Computed values

Calculations on a vacuum-separated ZrO₂ (100) slab containing 6 cation planes and constructed from the non-centrosymmetric orthorhombic structure (space group Pca2_1) (polarization axis c, 1×2 in-plane supercell, no surface passivation, 2 Zr replaced by Dy plus 1 O vacancy per 51 Å², substitution one cation layer below the outermost) with r2SCAN+rVV10 (remark: this method missed its lab check; the doped film is only metastable; the doped film is only metastable with the dopants in the middle; includes a rearrangement of a face with the dopants in the middle) yield an E(Dy at site) − E(Dy at mid-film), negative if favorable of -0.133 eV per Dy.